Computed values

1. clean m-HfO2(-111), reaction Hf* + MoF6(g) → [1 Mo in Hf's place, with 2 F adsorbed]* + HfF4(g) at a top Hf atom (originally bonded to 6 O), surface area of 1.31 nm² per cell: rev-vdW-DF2//r²SCAN+rVV10 (remark: not checked against measurements) reaction energy ΔE of the surface conversion -2.10 eV